DFT (PBE) predicts that tetragonal GeZr3O8 in P-4m2 has a hole eff. mass (directional harmonic avg.) of 1.392 m0.
DFT (PBEsol) predicts that cadmoindite (CdIn2S4) has a hole eff. mass (directional harmonic avg.) of 0.929 m0. Measurements on it find a hole mass of 0.3 m_e.
RPBE gives monoclinic ordered SnS0.125Se0.875 in Cm (remark: doubtful) a hole eff. mass (directional harmonic avg.) of 0.343 m0.
r2SCAN meta-GGA gives monoclinic ordered Si2.5Ge0.5P4 in Cc (remark: doubtful) a hole eff. mass (directional harmonic avg.) of 2.108 m0.
r2SCAN meta-GGA predicts that trigonal In3GaTe2S2 in P3m1 (+1.5% biaxial strain in the (0001) plane, other dimensions held) has a hole eff. mass (directional harmonic avg.) of 0.328 m0.
DFT-LDA gives SrTiO2Se in Pmm2 a hole eff. mass (directional harmonic avg.) of 0.308 m0.
mBJ predicts that trigonal MgSc2HfO6 in P-3m1 (remark: doubtful) has a hole eff. mass (directional harmonic avg.) of 3.040 m0.
DFT (PBE) gives PbZn3Te4 in P3m1 a hole eff. mass (directional harmonic avg.) of 0.361 m0.
r2SCAN meta-GGA gives tetragonal Sr3Zr2HfO9 in P4/mmm (remark: doubtful) a hole eff. mass (directional harmonic avg.) of 1.266 m0.
rVV10 gives monoclinic Ga2AlBN4 in Cm (remark: doubtful) a hole eff. mass (directional harmonic avg.) of 0.655 m0.
DFT (PBEsol) predicts that tetragonal HfZr2TiO8 in P-42m (+0.75% biaxial strain in the (001) plane) (remark: doubtful) has a hole eff. mass (directional harmonic avg.) of 2.286 m0.
DFT (PBE) predicts that tetragonal K2PtBr4 in P4/mmm (+2.4% biaxial strain in the (001) plane) (remark: doubtful) has a hole eff. mass (directional harmonic avg.) of 4.479 m0.
vdW-DF2 gives monoclinic YLuSi2O7 in C2 (+0.8% biaxial strain in the (001) plane) (remark: doubtful) a hole eff. mass (directional harmonic avg.) of 2.598 m0.
DFT (PBE) gives monoclinic In2GaAl3N6 in Cm a hole eff. mass (directional harmonic avg.) of 0.590 m0.
DFT (PBEsol) gives orthorhombic HfZrSi2O8 in Amm2 (at 1.5 GPa) a hole eff. mass (directional harmonic avg.) of 1.255 m0.
GLLB-SC gives wurtzite GaN in P63mc a hole eff. mass (directional harmonic avg.) of 0.400 m0. In the lab, GaN (P63mc) shows a hole mass of 0.8 m_e (wurtzite, approximate).